HSE06 (relaxed in HSE06) gives N on O's site in amorphous Ga-Zn oxide (Ga:Zn = 1:2) (at an O site originally bonded to Zn at 1.90 Å, Zn at 1.92 Å, Zn at 1.95 Å, Zn at 2.04 Å) (remark: a learned potential made the glass; not checked against measurements, and a related check on crystals missed; one site in one model) a (1+/0) CTL below the CBM of 1.57 eV, a (0/1-) CTL below the CBM of 1.20 eV, a (1+/1-) CTL above the VBM of 1.57 eV, a (1+/0) CTL above the VBM of 1.38 eV and a (0/1-) CTL above the VBM of 1.75 eV.
r2SCAN+rVV10 predicts that the reaction N-H* + MoO2Cl2 → N-MoO2Cl* + HCl (first ligand exchange) on TiN(111), with a full layer of NH in the places of the next N (0.93 nm² cell) (remark: other bonds change too; the path was followed in a higher electronic state) has a ZPE correction to the activation barrier, relative to the adsorbed state of 0.00 eV.
CCSD(T)//ωB97X-D3(BJ) gives the reaction FeH2(CO)(g) + e⁻ → FeH(CO)(g) + H⁻(g) (remark: not checked against measurements; a ground state's spin is unsure) a thermochemical onset at 0 K of 1.14 eV.
rev-vdW-DF2 gives atomic O adsorbed on bare NiSi(010), in the setting Pnma, whose b is the shortest axis (at an adsorbate coverage of 0.89 per square nanometre) (remark: not checked against measurements; may include a relaxation of the slab itself; the thin slab distorts; the surface is metastable, as it has a lower form; a bond of the surface opens) an energy of adsorption, negative when adsorption is favorable of -6.74 eV and a ΔE_ads relative to ½ O2(g) of -3.65 eV.
HSE06 predicts that Si on In's site next to interstitial O in bixbyite In2O3 in Ia-3 (charge +2, spin 1/2, on the In site with 6 O at a mean 2.19 Å, about C1 symmetry, nucleus: In with 6 O at 2.07 to 2.49 Å, 3.09 Å from the atom with the most spin) (remark: the isotropic part lacks core polarization) has a ¹¹⁵In isotropic hyperfine constant of -26.8 MHz and a ¹¹⁵In dipolar hyperfine coupling T (A∥ = A_iso + 2T) of 2.72 MHz.
r2SCAN+rVV10 predicts that bare AlN(10-10) following chlorine adsorption, 13.0 × 10¹⁴ cm⁻² Cl added (simulation cell with a 0.93 nm² cross-section parallel to the surface) (remark: a rebuilt layer, which a real surface needn't reach) has a broken back-bond count per simulation cell of 11.
ωB97M-V/SMD//B3LYP-D4 with no outer waters predicts that the aqueous conversion of [Zn(C2H3O2)2(H2O)4] (octahedral, singlet, ligand bound by 2 carboxyl O) to [Zn(C2H3O2)2(H2O)3] (octahedral, singlet, ligand bound by 3 carboxyl O) (balanced by liquid water; ligand, in any protonation state: acetate) (remark: not checked against measurements) has a ΔG° at 25 °C of -8.1 kJ/mol.
B3LYP-D4/C-PCM predicts that the third transition state in the aqueous cleavage of the Si-N bond of Si(CH3)(OH)2-NHSiH3 (a cluster model of SiCN) by HF with H3O⁺ (3 further explicit waters, etchant at 1 mol/L, its parts already together, associative path; at this point: Si-N breaks and H transfer) has an internuclear distance of the scissile Si–N bond to the leaving group of 2.782 Å and an imaginary frequency (absolute value) of 248 cm⁻¹.